Calculated properties

At the DFT (r2SCAN) level, a (1 0 0)-oriented KPbF2Br surface (Cmcm) (11.9 Å thick layer) shows a computed energy band gap of 4.5 eV.
According to hybrid DFT (HSE06), the (100) surface of Ca2MgSe3 (Immm) (6.1 Å film) has a computed energy band gap of 1.2 eV.